Computed values

According to r2SCAN with semicore states, a Ga atom (bonded to 4 O at 1.83 to 1.91 Å) (the higher in coupling of 2 such) in amorphous In-Ga-Zn oxide (In:Ga:Zn = 1:2:1) (defect-free, quenched sample 3) (remark: such values missed their lab check; a learned potential made the glass) has a ⁷¹Ga C_Q of 24.2 MHz.
According to RPBE//rev-vdW-DF2, a (011)-oriented RhSi surface (Pnma, No. 62) (outer planes as cut: Si2/Si2/Rh2/Rh2 at depths of 0.0/1.1/1.8/2.1 Å, axes: 5.6 × 3.1 × 6.4 Å) (remark: not checked against measurements) has an electron work function of 4.37 eV.